| compound | system | method | remark | result |
|---|---|---|---|---|
| amorphous InGaO_x (In/Ga = 1/2) | O atom (bonded to 1 In and 2 Ga; 2.84 Å from the defect) at an O vacancy holding two H (charge 0; as two H on metals; the missing O was bonded to 4 Ga; nearest metals Ga at 1.6 Å, Ga at 2.1 Å, Ga at 2.3 Å, Ga at 2.3 Å and Ga at 3.2 Å) | r²SCAN | such values missed their lab check; a learned potential made the glass | quadrupole coupling C_Q of ¹⁷O 5.46 MHz; field-gradient asymmetry η 0.47 |
| a-InGaZnO4 cooled at a rate of 270 × 10¹² K/s | O atom (bonded to 1 In, 1 Ga and 2 Zn; 2.86 Å from the defect) at interstitial H (charge -1; as a hydroxyl; nearest metals In at 2.6 Å, In at 2.7 Å, Ga at 2.8 Å, In at 2.8 Å and In at 3.0 Å) | LAK on r2SCAN geometries | such values missed their lab check; a learned potential made the glass; metals trap two of the electrons, and in HSE06 such forms are almost never as stable as charge +1; includes a lasting rearrangement of the glass | quadrupole coupling C_Q of ¹⁷O -3.04 MHz |